Calculated properties

The (100) surface of Si3GeSn2 in Imm2 (6.2 Å film, hydrogen-capped) was studied in PBEsol, where its surface energy relative to the bulk and H2 molecules equals 0.258 J/m². Within MACE-MPA-0 (machine-learned potential), cubic Mg2CdPr in Fm-3m is found to have an energy of formation of -0.18 eV per atom.